We ran r²SCAN-D4//ωB97X-D3(BJ) on the gas-phase ligand exchange TiHCpCl2 + AlH3 → TiH2CpCl + AlH2Cl (remark: not checked against measurements) and found that its ΔH_rxn at 298 K is 35.0 kJ mol⁻¹.

We ran r²SCAN on HSE06 geometries on a titanium–silicon defect pair (TiZr–SiZr) in monoclinic ZrO2 in P2_1/c, No. 14 (charge -1, spin 1/2, about C1 symmetry, nucleus: Si with 4 O at 1.64 to 1.71 Å and 1 Ti at 2.84 Å, part of the defect, 2.84 Å from the atom with the most spin) and found that its Voronoi atomic spin population ρ is 0.001 electrons.

When a 4-atom Ti cluster on bare monoclinic HfO2(-111) (lowest form found, unreacted with the surface) is calculated with DFT (PBEsol) (remark: the same calculation in r2SCAN+rVV10 missed its lab check), the per-atom energy with the bulk metal as zero is 1.37 eV and the energy released per atom on forming the adsorbed cluster from free gas-phase atoms (positive if exothermic) is 4.45 eV.

When Cu-doped ZnTe (F-43m, 5.6×10²⁰ cm⁻³, 3.12% of Zn sites substituted) (periodic array of neutral dopants, at the undoped r2SCAN+rVV10 lattice, no spin-orbit coupling) is calculated with LAK on r²SCAN geometries (remark: not checked against measurements), the mean energy of the Cu d level in the valence band (above the valence band edge) is -0.38 eV, the bottom of the Cu d level in the valence band (above the valence band edge) is -0.65 eV, the top of the Cu d level in the valence band (above the valence band edge) is -0.22 eV, the filling of the Cu d level in the valence band is 99 % and the share on Cu of the Cu d level in the valence band is 30 %.

We ran rev-vdW-DF2 on the reaction AlH(CH3)2* → AlH(CH3)* + CH3* on Al-terminated γ-TiAl(110) precovered with 7.3 I per nm² (1.37 nm² cell) (remark: this method missed its lab check on clean surfaces' barriers; the surface itself rearranges; an adsorbed state may be short-lived; the layer rearranges into a lower form than its reference; the layer has a lower arrangement that the search missed; the barrier may be too high, as the path starts above the reactants' lowest state; counts from the reactant's rearranged layer; the top may be too high, as its layer is in a higher form than the reactant's; the search may have missed a lower arrangement of the layer; may include a further rebuilding of the surface; no saddle was found on the path) and found that its maximum energy along the proposed path relative to the separately adsorbed products is 1.11 eV.

When the reaction Mo(CH2CHCH2)Cp(CO)2* → MoCp(CO)2* + CH2CHCH2* on Mo(110) precovered with 9.1 NH per nm² (1.75 nm² cell) is calculated with harmonic transition-state theory on r²SCAN+rVV10//rev-vdW-DF2 (remark: the same calculation in rev-vdW-DF2 missed its lab check on clean surfaces' barriers; the layer has a lower arrangement that the search missed; the layer rearranges into a higher form than its reference, and a lower one may exist; the barrier may be far too high, as the top wasn't joined to the reactant; no saddle, as the path falls straight to the products; may be too fast, as any rise to the separated fragments isn't counted), the log10 kf(200 °C) in s⁻¹ is 10.8, the log10 kf(300 °C) in s⁻¹ is 11.2, the log10 kf(400 °C) in s⁻¹ is 11.5 and the log10 of the reactive sticking coefficient at 300 °C, neglecting site blocking by the layer is 0.0.

We ran PBE0-D4//rev-vdW-DF2 on solid Ir(cod)(C5H5) (molecular crystal, space group P21/c, 4 formula units per primitive cell, hypothetical packing copied from the Co analogue) (remark: the same calculation in rev-vdW-DF2 missed its lab check on differences between like compounds) and found that its heat of sublimation at 298 K is 91.6 kJ mol⁻¹.

We ran RPBE ΔSCF on r²SCAN+rVV10 geometries on a Co atom (bonded to 5 C and Co) of intact adsorbed dicobalt hexacarbonyl tert-butylacetylene on Ir(111)-(2×2) with 0.25 ML of O in fcc sites (coverage 0.98 per nm²) (remark: not checked against measurements; at best metastable, as a reacted form is lower; less sure for a transition metal in a compound) and found that its core-level Co 2p3/2 binding-energy shift (relative to Co bonded to 5 C and Co in gaseous CCTBA, after adding the adsorbate-free surface's work function) is -1.78 eV.

When the reaction N-SiH(NMe2)2* + N → N-SiH(NMe2)(NMeCH2)* + NH (hydrogen abstraction by a radical; following N-H* + SiH(NMe2)3 → N-SiH(NMe2)2* + HNMe2; the grafted Si is bonded to one NH of the surface) on β-Si3N4(0001) functionalized with 6.0 NH2 and 6.0 NH per square nanometer (1.50 nm² cell) is calculated with r²SCAN+rVV10 (remark: no other adsorption site was searched), the zero-point energy correction to the adsorption energy before reaction is 0.02 eV.

We ran r²SCAN+rVV10 on zinc blende GaN with Li on 8.33% of the cation sites and Zr on 16.7% of the cation sites (stress-free, one quasi-random Ga36Zr8Li4N48 cell) (remark: the same calculation in HSE06 missed its lab check) and found that its computed VBM–CBM gap (counting any defect levels) is 1.08 eV.

When a manganese–indium defect pair (MnGa–InGa) in GaN (charge 0, spin 2, about Cs symmetry, nucleus: Ga with 4 N at 1.94 to 1.95 Å, 3.15 Å from the atom with the most spin, mean of 2 alike) is calculated with hybrid DFT (HSE06) (remark: the isotropic part lacks core polarization), the ⁶⁹Ga isotropic hyperfine coupling is 14.7 MHz and the anisotropic part (A∥ − a_iso)/2 of the ⁶⁹Ga hyperfine interaction is 0.89 MHz.

We ran RPBE//r²SCAN+rVV10 on the reaction ZrCl2* + F* + SiCl4(g) → ZrCl3* + SiFCl3(g) at a top Zr atom (originally bonded to 6 F; already out on the surface, 6.4 Å from its lattice site) on fluorinated m-ZrO2(-111) with 18.0 F/nm² (in a rebuilt form of the surface, 1.33 nm² cell) (remark: not checked against measurements; the surface has many rebuilt forms, and lower ones may exist; the surface is metastable, as it has a lower form) and found that its reaction energy ΔE for taking up the ligand is -0.09 eV.

We ran PBEsol ΔSCF on r²SCAN+rVV10 geometries on a surface Co atom (bonded to 9 Co, and to 2 C and Co of the adsorbate; 0.2 Å above the adsorbate-free surface's top heavy atom; one of 2 alike) beside intact adsorbed CoCp2 on Co(0001) (clean surface) (coverage 1.19 per nm²) (remark: its lab check passed, but had no case like this; partly dissociated, with a bond stretched by over 18%; its calibration, in a metal, may not carry over; at best metastable, as a reacted form is lower; about the mean of a spin-split line) and found that its Co 2p3/2 BE (vs. EF, one-point calibration to experiment) is 778.20 eV.

When an O vacancy near the interface of HfO2/SiO2 on Si(110) (0.2 Å into the amorphous SiO2 from interface 1, the upper (110) face of Si against SiO2, at a site bonded to 2 Si) is calculated with hybrid DFT (HSE06) (remark: one site in one model; one charge is only metastable; not converged with the cell's size; this method missed its lab check; includes rebonding), the mass-weighted distortion ΔQ (0/-2) is 20.0 amu^½ Å.

We ran r²SCAN on r²SCAN+rVV10 geometries on reacted MoO2Cl2 (turned into Cl3MoO2 (with Cl from the slab, on Si)) on Si0.5Ge0.5(100)-(2×1):Cl with one Cl per dimer atom (coverage 0.82 per nm²) (remark: one random arrangement of the alloy; other products may be lower) and found that its ΔE_vac relative to the adsorbate-free surface is 0.03 eV.

When the reaction Ni(CH2CHCH2)(Cp)* → Ni(Cp)* + CH2CHCH2* on Al/Ni-terminated NiAl(110) precovered with 2.1 CH3CH(CH2)CH3 per nm² (0.94 nm² cell) is calculated with harmonic transition-state theory on rev-vdW-DF2 (remark: this method missed its lab check on clean surfaces' barriers; the path may rise further; only an estimate, as no saddle converged; may be too fast, as any rise to the separated fragments isn't counted), the log10 kf(200 °C) in s⁻¹ is 5.1, the log10 kf(300 °C) in s⁻¹ is 6.3, the log10 kf(400 °C) in s⁻¹ is 7.1 and the log10 of the reactive sticking coefficient at 300 °C, neglecting site blocking by the layer is -5.0.